DFT results

Within r2SCAN with HSE06 band edges, O on N's site in Ca2NF in Fd-3m (in the growth that favours it most) (remark: further charges may be stable) is found to have an E_form (E_F at midgap) of -0.40 eV. A neutral vacant selenium site (Va_Se) in MgHgSe2 in P3m1, No. 156 (1a site (0, 0, 0.63), Se-rich conditions) was studied in r2SCAN+rVV10, where its formation energy before relaxation equals 2.76 eV and its net magnetic moment change Δμ equals 0.0 μ_B. Within r2SCAN with HSE06 band edges, Na vacancy in NaErO2 in C2/c (site 4e at 0 0.06 0.25, in the growth that favours it most) (remark: further charges may be stable) is found to have a defect formation energy ΔH_D,q (q = +1, E_F = E_V) of 2.90 eV, a defect formation energy ΔH_D,q (q = 0, E_F = E_V) of 2.18 eV and a defect formation energy ΔH_D,q (q = -1, E_F = E_V) of 3.24 eV. Within r2SCAN+rVV10 with HSE06 band edges, lithium incorporated on the mercury sublattice (Li_Hg) in Mg2HgSe3 in Cc, No. 9 (remark: further charges may be stable) is found to have a zero-phonon line for electron capture in charge state 0 of 1.68 eV, a lattice reorganization energy λ (e⁻ capture, initial q = 0) of 0.50 eV, an average phonon energy for electron capture in charge state 0 of 24 meV, a lower bound on the Huang–Rhys factor S for electron capture in charge state 0 of 20.9, a classical energy barrier to non-radiative electron capture by the defect in charge state 0 of 0.71 eV and a free-to-bound emission peak (radiative electron capture, initial q = 0) of 1.19 eV. the CaP7 (10-2) surface in P2_1/c, No. 14 (top layer CaP, then 2 P) was studied in r²SCAN, where its displacement of surface calcium atoms away from the middle of the slab equals -0.29 angstrom and its displacement of surface phosphorus atoms away from the middle of the slab equals -0.02 angstrom. S on As's site in As2Se2S in C2/m (site 4i at 0.11 0 0.42) was studied in r2SCAN+rVV10 with HSE06 band edges (remark: further charges may be stable), where its zero-phonon line for electron capture in charge state -2 equals 0.67 eV, its lattice reorganization energy λ (e⁻ capture, initial q = -2) equals 0.35 eV, its average phonon energy for electron capture in charge state -2 equals 20 meV, its lower bound on the Huang–Rhys factor S for electron capture in charge state -2 equals 17.3 and its classical energy barrier to non-radiative electron capture by the defect in charge state -2 equals 0.07 eV. CrTa3(PO4)6 in R3, No. 146 was studied in r2SCAN+U, where its volume per atom equals 14.0 Å³ per atom. Within r2SCAN+rVV10 with HSE06 band edges, magnesium incorporated on the indium sublattice (Mg_In) in InAlSb2 in I-42d, No. 122 (Δμ at the growth limit of lowest defect ΔH_f) is found to have an E_form (E_F at midgap) of 0.12 eV.